Simulation summary

We ran r²SCAN-D4/SMD//B3LYP-D4 on the cleavage of the Si–Si bond in the Si cluster model SiH(SiH3)F-SiH3 by aqueous OH⁻ (3 further explicit waters, etchant at 1 mol/L, associative path) (remark: this method missed its lab check; the change with temperature is unreliable; rough, as its top isn't a saddle) and found that its log10 of the per-bond transition state theory rate in s⁻¹ at 80 °C in 1 M etchant is 6.4. We ran HISS on a Fe_i center in β-silicon nitride (net spin 3 μB at charge -1 and 2 μB at charge -2, in a metastable form at charge -2) (remark: such values missed their lab check) and found that its emission FWHM at 0 K for hole capture in charge state -2 is 0.52 eV. We ran HISS on a +2 charged peroxide defect (self-trapped holes) in amorphous In2O3 (on atoms within a few Å of an O site at the top of the valence band, originally bonded to In at 2.09 Å, In at 2.15 Å, In at 2.25 Å) (remark: a learned potential made the glass; not checked against measurements, and a related check on crystals missed; one site in one model) and found that its (+2/0) CTL below the CBM is 1.62 eV and its (+2/0) CTL above the VBM is 1.46 eV. We ran transition-state theory on ωB97M-V//r²SCAN+rVV10 on the reaction PH3(g) → PH2* + H* (dissociative adsorption; PH2 goes to the Ga atom and H to the As atom) at two bonded surface atoms (bare Ga and bare As) on clean In0.5Ga0.5As(110) (1.46 nm² cell) (remark: r2SCAN+rVV10 missed its lab check on barriers; one random arrangement of the alloy) and found that its log rate (base 10, s⁻¹ per free site) with the gas at 1 Torr as the initial state, at 400 °C is -4.4, its log rate (base 10, s⁻¹ per free site) with the gas at 1 Torr as the initial state, at 550 °C is -3.1, its log rate (base 10, s⁻¹ per free site) with the gas at 1 Torr as the initial state, at 700 °C is -2.1, its lg(k/s⁻¹), adsorbed state → TS, at 400 °C is 0.8, its lg(k/s⁻¹), adsorbed state → TS, at 550 °C is 2.9 and its lg(k/s⁻¹), adsorbed state → TS, at 700 °C is 4.4.